formula  symmetry  functional  largest shear thickness coupling k2 [%]  largest clamped film e31f [C/m²]  largest harvesting figure [GPa]
ZnCN₂  I4̄2d  r2SCAN meta-GGA  3.4  0.33  1.4
Ca₂Ga₂O₅  Ima2  r2SCAN meta-GGA  4.7  1.04  7.1
SiTe2  I-42d  r2SCAN+rVV10 and r2SCAN  0.3  0.10  0.1
Cu₂CdSiSe₄  I4̄2m  r2SCAN meta-GGA  0.9  0.18  0.34
gamma-BaAlF₅  P2₁  r2SCAN meta-GGA  11.6  0.81  6.9
AgAlSnTe₄  I4̄  r2SCAN+rVV10 and r2SCAN  1.3  0.22  0.42
Ca3Si2O7  Ima2  r2SCAN meta-GGA  3.0  0.37  1.7
BaNiC₂  Amm2  r2SCAN meta-GGA  1.1  0.79  3.6